DFT results

crystal & space group & case & functional & surface energy [J/m²] \\
\hline
(11-20) rhombohedral Al2CS surface & R-3m & 4.8-Å-thick slab & GGA-PBE & 1.58 \\
ZrNiAl & P-62m & (10-10) surface, 11.9 Å film & GGA-PBE & 2.09 \\